Simulation summary

Within r2SCAN, the recoil ejection of S from the surface of S/Mo(100) at a coverage of 15.2 atoms/nm² (topmost S, bonded to 3 Mo atoms of the slab, initial velocity along the outward normal, 0.79 nm² supercell, T = 0 K) is found to have a mean length of its S-Mo bonds to the surface before the kick of 2.40 Å, a net Bader charge of the kicked sulfur atom prior to recoil of -0.62 e and an avg. Bader charge (bonded Mo neighbors, pre-kick) of 0.78 e.